DFT results

compound	symmetry	theory	remark	result
mercury nitride (HgN2)	C2/m	PBEsol	-	V/N 25.0 Å³ per atom
In6NP5	P3m1	rev-vdW-DF2	doubtful: it includes the strain energy of another functional's geometry	formation energy -0.08 eV/atom